MnFe (P-6m2), P-6m2 order with 64% unlike pairs by MACE-MPA-0 (machine-learned potential) => energy relative to the P-3m1 ordering 79.41 meV atom⁻¹